Calculated properties

K-site Ba (12-fold site) in K<sub>3</sub>CrO<sub>8</sub> (I-42m) (site fraction 1/6) was studied in r2SCAN meta-GGA (remark: doubtful), where its energy of substitution equals -1.73 eV. Rh-site Pd (site 1 of 3) in Zr<sub>3</sub>MoRh<sub>2</sub> (P-3m1) (site fraction 1/12) was studied in vdW-DF-cx (remark: doubtful: it includes the strain energy of another functional's geometry), where its energy of substitution equals 0.45 eV. Ti-site Mn in TiGaAl (I4<sub>1</sub>/amd) (site fraction 1/8) was studied in DFT (PBEsol), where its energy of substitution equals 1.34 eV. Within PBEsol+D3, Si-site Zn in stishovite (silica) (site fraction 1/8) (remark: doubtful: it includes the strain energy of another functional's geometry) is found to have an energy of substitution of 7.80 eV. Within r2SCAN meta-GGA, Co-site Fe in CoSnF<sub>6</sub> (R-3) (site fraction 1/4) (remark: doubtful: the run may have ended in a false, metastable or unconverged electronic or spin state) is found to have an energy of substitution of -0.06 eV. Ag substituting for W in WV2O6 (P42/mnm) (1 in 4) was studied in r2SCAN meta-GGA (remark: doubtful: it includes the strain energy of another functional's geometry), where its energy of substitution equals 4.64 eV. Within DFT-LDA, In substituting for Sn (site 1 of 3) in Bi2Sn3As6 (Cm) (1 in 9) (remark: doubtful: it includes the strain energy of another functional's geometry) is found to have an energy of substitution of -0.15 eV. Within WC, Sr-site Lu in rock-salt strontium oxide (site fraction 1/16) (remark: doubtful: it includes the strain energy of another functional's geometry) is found to have an energy of substitution of 0.23 eV. In substituting for Si in Rh3Si (I4/mcm) (1 in 8) was studied in MACE-MPA-0 (machine-learned potential), where its energy of substitution equals 1.99 eV. Au-site Ni (site 3 of 4) in Au<sub>9</sub>CuIn<sub>2</sub> (P4/mmm) (site fraction 1/18) was studied in DFT (PBEsol), where its energy of substitution equals 0.16 eV. Ca-site La in CaAu<sub>2</sub>Al (P6<sub>3</sub>/mmc) (site fraction 1/8) was studied in DFT (PBEsol), where its energy of substitution equals -0.11 eV. Within TM, Si-site Cu in C40 chromium disilicide (P6<sub>2</sub>22) (site fraction 1/18) (remark: doubtful: it includes the strain energy of another functional's geometry) is found to have an energy of substitution of 1.34 eV. Al-site In in C11b Cr<sub>2</sub>Al (site fraction 1/9) was studied in DFT-LDA (remark: doubtful: it includes the strain energy of another functional's geometry), where its energy of substitution equals 1.41 eV. Ga substituting for Cd (site 2 of 2) in Pb4Cd3SeTe6 (P-1) (1 in 6) was studied in r2SCAN meta-GGA, where its energy of substitution equals 0.76 eV. Within r2SCAN meta-GGA, Cu-site Au in GeCu<sub>2</sub>O<sub>4</sub> (C2/c) (site fraction 1/8) is found to have an energy of substitution of 2.56 eV. Ca-site Cu in orthorhombic calcium titanate (site fraction 1/8) was studied in r2SCAN meta-GGA, where its energy of substitution equals 6.71 eV.